DFT results

ZrNiIrSn (F-43m); r2SCAN; intraband plasma frequency: 3.88 eV; root mean square (RMS) electron velocity on the Fermi surface: 3.65 ×10⁵ m/s; product of resistivity and mean free path: 12.3 ×10⁻¹⁶ Ω m²